Computed values

RPBE//rev-vdW-DF2 run on Cu(CH3N(CH3)CH2C(CH3)O) adsorbed on Al/Cu-terminated η2-CuAl(001) (axes b < c < a) (remark: the same calculation in rev-vdW-DF2 missed its lab check) finished: ΔE_f (vs. Cu(s), CH4(g), H2O(g), NH3(g), H2(g)) = 5.55 eV